First-principles data

DFT-r2SCAN predicts that ordered In0.5Ga0.5N in R3m, no. 160 has a theoretical density of 6.558 g/cc, a nearest-neighbor distance averaged over all atoms of 2.010 angstrom, an a-axis lattice constant of 3.353 angstrom, a lattice constant c of 33.17 angstrom and an average of the 4 shortest interatomic distances from the In site of 2.122 angstrom.

DD-r2SCANH predicts that K2CuIrH6 in P-3m1 has a computed direct band gap of 4.518 eV.

Hartree-Fock+SOC predicts that SrPb3S4 in R-3m (-1% uniaxial strain along [1-100]) has a volume per atom of 29.5 Å3/atom.

evGW@r2SCAN predicts that Sb2SSeTe in P21/m, no. 11 (biaxial ε_∥ = +1%, (010) plane) has a computed band gap E_g of 0.48 eV.

DFT-HSE06 gives ZnIn5 in Cmmm, no. 65 a computed band gap E_g of 0.00 eV.

DFT (LDA) gives BiLi3Te4 in Cmmm, no. 65 a DOS within ~0.2 eV of E_F of 0.212 states/eV per atom.

DFT (LDA) predicts that Hf3CN2 in I4/mmm, no. 139 has a DOS within ~0.2 eV of E_F of 0.233 states/eV per atom.

SCAN gives Na2MgSiSe4 in I-42m, no. 121 a volume per atom of 27.1 Å3/atom.

DFT-PBEsol predicts that CrZr5 in P4/mmm, no. 123 has a bulk elastic modulus of 104 GPa.

MACE-MPA-0 (machine-learned potential) predicts that ordered Co2Ge0.5Si0.5 in P4/mmm, no. 123 has a volume per atom of 12.8 Å3/atom.

DFT-HSE06 gives Y3As2 in R-3m a lowest optical phonon frequency at Γ (imaginary shown as negative) of 76.19 cm-1.

DFT-PBEsol predicts that Mg2Zn2S3Te in R3m (+1.5% biaxial strain in the (0001) plane) has a volume per atom of 23.5 Å3/atom.

DFT-PBEsol gives rock-salt magnesium selenide (-1% uniaxial strain parallel to [111]) a computed band gap E_g of 1.71 eV. When unstrained MgSe (zinc blende, F-43m) is measured, the band gap is 4.05 eV (300 K).

r2SCAN+D3(BJ) predicts that MgS2O6 in R3, no. 146 has a volume per atom of 13.7 Å3/atom.

HSE12 predicts that K2NiF4-type rubidium tetrafluorozincate has a computed band gap E_g of 7.42 eV.

PET-OMat-S (machine-learned potential) gives ZnHgCdTe3 in Pmm2, no. 25 a polycrystalline shear modulus in the Voigt-Reuss-Hill approximation of 15.54 GPa, a polycrystalline Young's modulus (Hill) of 40.79 GPa, a polycrystalline Poisson's ratio ν (Hill average) of 0.312, a longitudinal wave velocity of the polycrystalline aggregate of 3.035 km s⁻¹, a polycrystalline shear wave velocity of 1.587 km s⁻¹ and a Θ_D (elastic) of 162.9 K.